Calculated properties

## amorphous Al2O3 film surface with an areal OH density of 7.2/nm², reaction C2H3O2* + H2 → AcOH + H* at a full inhibitor layer of acetic acid (bound by AcOH + OH* → C2H3O2* + H2O; 5.4 per nm²), 1.11 nm² supercell
r2SCAN+rVV10 results
remark: one patch of a glass that a learned potential made; the reference surface relaxed to a lower form; the slab has a lower form
Bader charge of the reacting Al atom at the transition state: 2.57 e